Simulation summary

According to PET-OMAD-S (machine-learned potential), antiperovskite Sc3SnC has a G_Hill of 82.94 GPa, a modulus of elasticity (Hill average) of 196.2 GPa, a C11 of 231.7 GPa, a C12 of 38.98 GPa, a C44 of 75.04 GPa and a Poisson's ratio from the Hill-averaged bulk and shear moduli of 0.183.